We ran PET-OMAD-S (machine-learned potential) on ordered Hf0.5Ti0.5SiO4 [I-4m2] and found that its polycrystalline shear wave velocity is 4.389 km/s and its Debye temperature derived from elastic moduli is 672.2 K.

When CdS4Te2Zn5 [Cm] is calculated with MACE-MPA-0 (machine-learned potential), the polycrystalline shear wave velocity is 2.193 km/s and the Debye temperature derived from elastic moduli is 253.6 K.

We ran PET-OMat-S (machine-learned potential) on V3Mo3Ni2 [R32] and found that its polycrystalline shear wave velocity is 3.194 km/s and its Debye temperature derived from elastic moduli is 446.0 K.

We ran HSE06 on ordered Zn2Ta0.5Nb0.5N3 [Cm] and found that its polycrystalline shear wave velocity is 2.996 km/s and its Debye temperature derived from elastic moduli is 428.8 K.

We ran r2SCAN on ordered In0.2Al0.8N [Imm2] and found that its polycrystalline shear wave velocity is 5.115 km/s and its Debye temperature derived from elastic moduli is 754.2 K.

We ran PBEsol on BiNa2Se4Y [P2/m] and found that its polycrystalline shear wave velocity is 2.119 km/s and its Debye temperature derived from elastic moduli is 237.2 K.

When Ca2ZnNAs [P21/m] is calculated with PBEsol, the polycrystalline shear wave velocity is 3.147 km/s and the Debye temperature derived from elastic moduli is 388.7 K.

When Ta2Fe3Ni [R-3m] is calculated with PBEsol, the polycrystalline shear wave velocity is 3.161 km/s and the Debye temperature derived from elastic moduli is 452.0 K.

When AuFe2Pd3 [P4/mmm] is calculated with PBEsol, the polycrystalline shear wave velocity is 2.347 km/s and the Debye temperature derived from elastic moduli is 324.9 K.

When Sc4Ni3PtSb4 [P-43m] is calculated with r2SCAN, the polycrystalline shear wave velocity is 3.031 km/s and the Debye temperature derived from elastic moduli is 372.4 K.

When ordered Hf0.5Ti0.5Ta3Si2 [Amm2] is calculated with PET-OMat-S (machine-learned potential), the polycrystalline shear wave velocity is 2.958 km/s and the Debye temperature derived from elastic moduli is 385.8 K.

We ran PET-OMat-S (machine-learned potential) on AgAs2CuGa4Te4 [C222] and found that its polycrystalline shear wave velocity is 2.067 km/s and its Debye temperature derived from elastic moduli is 226.5 K.

We ran PET-OMat-S (machine-learned potential) on Br2Cl2Li2Mg [Cmmm] and found that its polycrystalline shear wave velocity is 1.910 km/s and its Debye temperature derived from elastic moduli is 226.4 K.

When Cd3Mn3S2Se4 [P-3m1] is calculated with r2SCAN (remark: not the ground state), the polycrystalline shear wave velocity is 2.485 km/s and the Debye temperature derived from elastic moduli is 300.5 K.

When SrCa2In2As4 [C2/m] is calculated with PET-OMat-S (machine-learned potential), the polycrystalline shear wave velocity is 2.195 km/s and the Debye temperature derived from elastic moduli is 233.9 K.

When Au2HfNb5 [P-4m2] is calculated with PET-OMAD-S (machine-learned potential), the polycrystalline shear wave velocity is 2.244 km/s and the Debye temperature derived from elastic moduli is 287.8 K.